formula  system  theory  remark  core-level Pt 4f7/2 binding energy (from the Fermi level, calibrated to one measured line) [eV]  core-level Pt 4f7/2 binding-energy shift (relative to the substrate's own line) [eV]
pristine platinum (111) substrate  surface Pt atom (bonded to 9 Pt, and to Cl of the adsorbate; 0.1 Å above the adsorbate-free surface's top heavy atom; one of 2 alike) beside intact adsorbed HfCl4, coverage = 0.94/nm2  PBEsol ΔSCF on r²SCAN+rVV10 geometries  its lab check passed, but had no case like this  71.06  0.00